Calculated properties

At the r2SCAN+rVV10 level, the reaction F* + H* → HF (ligand's removal by adsorbed hydrogen; following HF → F* + H*) on unpassivated Ru(0001) surface (surface supercell of 1.01 nm²) shows a ZPVE correction to the activation barrier of -0.09 eV and a zero-point vibrational energy (ZPVE) correction to the reaction energy for forming the separated products of 0.04 eV. At the r2SCAN+rVV10 level, the reaction Al(CH3)3(g) + H* → Al(CH3)2* + CH4(g) (exchange with a surface group; the molecule's C atom bonds to the surface group's H atom, and the rest of the molecule stays on the surface) at a surface N atom on H/GaN(000-1) (0.75 ML H coverage, 1.05 nm² surface cell) shows a ZPE(TS) − ZPE(adsorbed state) of -0.12 eV, a ZPE(TS) − ZPE(separated reactants) of -0.03 eV, a zero-point vibrational energy (ZPVE) correction to the adsorption energy of the reactant before it reacts of 0.09 eV and a ZPE correction to the reaction energy, separated reactants → separated products of 0.02 eV. According to r2SCAN+rVV10, the reaction O-H* + O-TaCl4* → (O)2TaCl3* + HCl (later ligand exchange; following O-H* + TaCl5 → O-TaCl4* + HCl; the grafted Ta is bonded to one O and one OH of the surface) on amorphous SiO2 with 4.1 OH/nm² (surface supercell of 1.45 nm²) (remark: one patch of a glass that a learned potential made; the saddle may be that of another motion) has a ZPVE correction to the activation barrier of -0.11 eV. According to r2SCAN+rVV10, the reaction GeH3SiH3(g) → GeH2SiH3* + H* (dissociative adsorption) at two neighbouring rebonded atoms at a step's foot (bare Si and bare Si) on Si(001)-(2×1):H surface with SB steps of the rebonded type, bare only at the reaction site (surface supercell of 4.73 nm²) has a ZPE(TS) − ZPE(adsorbed state) of -0.01 eV, a ZPE(TS) − ZPE(separated reactants) of -0.02 eV, a zero-point vibrational energy (ZPVE) correction to the adsorption energy of the reactant before it reacts of -0.01 eV and a difference in zero-point energy between the product and the separated reactants (product minus reactants) of 0.05 eV. At the r2SCAN+rVV10 level, the etch step (*NH)2(*O)Si(OH) + HF(g) → (*NH)2(*O)SiF + H2O(g) (HF replacing OH) on amorphous Si2N2O surface with 1.7 NH2/nm², 3.4 OH/nm² and 3.4 NH/nm² (Si site with initial bond lengths Si-O 1.62, 1.66 Å and Si-N 1.70, 1.73 Å, breaking the 1.62 Å bond, 1.18 nm² cell) (remark: one patch of a glass that a learned potential made; one site of one small amorphous model; the surface is metastable, as it has a lower form) shows a zero-point vibrational energy (ZPVE) correction to the barrier height from the adsorbed state of -0.03 eV, a ΔZPE (separated reactants → TS) of 0.05 eV and a zero-point vibrational energy (ZPVE) correction to the pre-reaction adsorption energy of 0.08 eV. At the r2SCAN+rVV10 level, the reaction CH3* + H* → CH4(g) (recombinative desorption) at two top atoms that surface each other across a trough (Ge-CH3 and Ge-H) on H-covered Si(110) surface, apart from the reacting sites (surface supercell of 1.25 nm²) shows a zero-point-energy correction to the energy barrier from the initial state of the path of -0.11 eV. According to r2SCAN+rVV10, the reaction P (adatom) + Si (top layer) → P (top layer) + Si (adatom) (an adatom's exchange into the top layer) on clean Si(001)-(2×1) under +3.0% biaxial strain (surface supercell of 2.51 nm²) (remark: a bare dimer is flat rather than buckled in some state; a structure isn't fully relaxed; its electronic state is in doubt; on this stretched face a flat dimer may be lower) has a ZPVE correction to the activation barrier of -0.03 eV. At the r2SCAN+rVV10 level, the reaction H* + H* → H2(g) (recombinative desorption) at the two atoms of one dimer (Si-H and Si-H) on hydrogen-covered silicon (001)-2×1 surface with a single subsurface gallium atom immediately under the reacting site (surface supercell of 2.36 nm²) shows a ZPVE correction to the activation barrier of -0.09 eV and a zero-point vibrational energy (ZPVE) correction to the reaction energy for forming the separated products of -0.13 eV. According to r2SCAN+rVV10, the etch step (*Ge)2(*GeH)GeH + HF(g) + NH3(g) → (*Ge)2(*GeH)GeF + H2(g) + NH3(g) (HF replacing H, with NH3 as the proton's relay) on H-Ge(100) surface (2×1, 1 H on each dimer atom) (in-plane cell area of 1.28 nm²) has a zero-point vibrational energy (ZPVE) correction to the barrier height from the adsorbed state of -0.08 eV, a ΔZPE (separated reactants → TS) of 0.07 eV, a zero-point contribution to the pre-reaction co-adsorption energy of the two molecules of 0.15 eV and a ZPE correction to the reaction energy (separated reactants → separated products) of -0.12 eV. At the r2SCAN+rVV10 level, the etch step *AlI2 + *I → AlI3(g) (the Al is an adatom, and takes I from the terrace) on Al(111) with 3.6×10¹⁴ I/cm² on its terrace (cell area 1.10 nm²) (remark: another form of the site takes a further ligand with no barrier) shows a zero-point vibrational energy correction to the activation barrier of -0.01 eV and a zero-point energy correction to the reaction energy, products separated of 0.00 eV. According to r2SCAN+rVV10, the reaction N-SiH3* + NH3 → N-SiH2(NH2)* + H2 (co-reactant's ligand exchange; following N-H* + SiH3(NiPr2) → N-SiH3* + HNiPr2; the grafted Si is bonded to one NH of the surface) on beta-Si3N4 (0001) surface, 6.0 NH2/nm² + 6.0 NH/nm² (surface supercell of 1.50 nm²) has a ZPE(TS) − ZPE(adsorbed state) of 0.06 eV, a ZPE(TS) − ZPE(separated reactants) of 0.11 eV, a zero-point vibrational energy (ZPVE) correction to the adsorption energy of the reactant before it reacts of 0.06 eV and a ZPE correction to the reaction energy, separated reactants → separated products of -0.14 eV. At the r2SCAN+rVV10 level, the ligand transfer F* + BCl3 → Cl* + BFCl2, which hands Cl to a top In atom (originally bonded to 6 F) on InF3(01-12) slab (cell area 1.17 nm²) (remark: the saddle may be that of another motion) shows a ΔE_ZPE for the barrier measured from the adsorbed state of 0.00 eV and a ΔZPE of the transition state relative to the separated reactants of 0.00 eV. According to r2SCAN+rVV10, the etch step *ReCl2 + *Cl → ReCl3(g) (the Re is an adatom, and takes Cl from the terrace) on Re(0001) with 5.7 Cl per nm² on its terrace (1.05 nm² cell) has a zero-point vibrational energy correction to the activation barrier of -0.01 eV. According to r2SCAN+rVV10, the etch step HF(g) → F (on 1 Pt) + H (on 1 Pt) (HF breaking its H-F bond) on (111)-oriented platinum with a clean surface (cell area 1.07 nm²) (remark: its electronic state is in doubt) has a ΔE_ZPE for the barrier measured from the adsorbed state of -0.10 eV, a ΔZPE of the transition state relative to the separated reactants of -0.08 eV, a ΔZPE_ads (before reaction) of 0.02 eV and a reaction ZPE change, ΔZPE_rxn (product minus separated reactants) of -0.02 eV. According to r2SCAN+rVV10, the reaction Sn (second layer) + Si (top layer) → Sn (top layer) + Si (second layer) (direct exchange between the top two layers; the two bonded atoms swap places directly, with no adatom or vacancy to help) on H-terminated Si(001)-(2×1) (surface supercell of 2.36 nm²) has a ZPVE correction to the activation barrier of -0.10 eV and a difference in zero-point energy between products and reactants (products minus reactants) of -0.03 eV. At the r2SCAN+rVV10 level, the etch step *NbF2 + *F → NbF3(g) (the Nb is an adatom, and takes F from the terrace) on Nb(110) with 0.8×10¹⁴ F/cm² on its terrace (cell area 1.23 nm²) shows a zero-point vibrational energy correction to the activation barrier of -0.02 eV.